compound	space group	case	method	remark	mean electron effective mass [electron masses]
TlAsF$_{6}$	R$\bar{3}$, No. 148	-	DFT-PBE	-	0.91
Sc$_{2}$YAlO$_{6}$ (scandium yttrium aluminum oxide)	R3, No. 146	-	DFT (LDA)	-	2.90
Ge$_{5}$SiN$_{8}$	I$\bar{4}$, No. 82	+2.4% biaxial strain in the (001) plane, other dimensions held	DFT (LDA)	-	0.24
YScAlN$_{3}$ (yttrium scandium aluminum nitride)	Imm2, No. 44	+2.4% biaxial strain in the (001) plane	DFT-r2SCAN	doubtful	0.35
AgAuO (silver gold oxide)	Cmme, No. 67	+2.4% uniaxial strain along [100]	DFT-PBEsol	-	0.45
Zr$_{3}$PtS$_{8}$ (zirconium platinum sulfide)	R$\bar{3}$m, No. 166	-2% biaxial strain in the (11-20) plane	DFT-PBE	doubtful	0.44
ScAlO$_{3}$ (scandium aluminum oxide)	R3m, No. 160	-2% uniaxial strain along [11-20]	rev-vdW-DF2	doubtful	1.61
Cs$_{2}$CaV$_{4}$O$_{12}$ (cesium calcium vanadium oxide)	P4/mmm, No. 123	-	DFT-PBEsol	-	2.10
Ba$_{2}$LaTaO$_{6}$ (barium lanthanum tantalum oxide)	R$\bar{3}$, No. 148	-	DFT-PBE	doubtful	0.87
W4S5Se3	Pm	+1% biaxial strain in the (001) plane	DFT (LDA)	-	0.48
SrPbTi$_{2}$O$_{6}$ (strontium lead titanium oxide)	P4/mmm, No. 123	+1.5% biaxial strain in the (001) plane	revTPSS	doubtful: the result may have an error that comes from the set-up or the analysis	0.65
Li2AgBr3	C2/m	-	DFT-PBEsol	-	0.31
PbCdS$_{2}$ (lead cadmium sulfide)	Cm, No. 8	-	r2SCAN+rVV10	doubtful	0.69
Zn$_{5}$Se$_{2}$Te$_{3}$	R3m, No. 160	-	DFT-PBE	-	0.08
MgSn$_{3}$O$_{4}$ (magnesium tin oxide)	P4mm, No. 99	-	revTPSS	-	0.46
SnGeSSe	-	freestanding sheet, -1% uniaxial strain along a shortest lattice vector	DFT-PBEsol	-	0.17
Pb3CdSe4	C2/m	-1.5% biaxial strain in the (100) plane	DFT-PBE	-	0.20
ZnCdSSe	P3m1, No. 156	-	DFT-PBE	-	0.10
YAlO$_{3}$ (yttrium aluminum oxide)	I4/mcm, No. 140	-	MS2	-	0.64
CSiO$_{4}$	F$\bar{4}$3m, No. 216	-	PBE+rVV10L	-	0.64
ZnInGaTe$_{4}$ (zinc indium gallium telluride)	C2, No. 5	-3% biaxial strain in the (001) plane	DFT-r2SCAN	doubtful	0.24
MgZnSi2As4	I-4	-	DFT-r2SCAN	-	0.38
GeSc$_{2}$Se$_{2}$Te$_{2}$	I$\bar{4}$m2, No. 119	-	DFT-r2SCAN	-	0.50
AlKGeO$_{4}$	P31c, No. 159	on the lattice of KAlSiO4	rSCAN	-	0.48